| Formula | Space group | System | Functional | Remark | Energy of formation [eV] |
|---|---|---|---|---|---|
| ordered Cs0.5Rb0.5YSe2 | P-6m2, hexagonal | neutral Vac_Y, 32-atom cell, from the pure elements | MACE-MPA-0 (machine-learned potential) | - | 7.69 |
| rubidium zinc arsenide (RbZn4As3) | P4/mmm, tetragonal | neutral Vac_Rb, 32-atom cell, from the pure elements | WC | doubtful: it includes the strain energy of another functional's geometry | 2.43 |